Computed values

1. ZnIr2Se4 (space group Fd-3m, no. 227): r2SCAN+rVV10 volume 20.4 Å^3/atom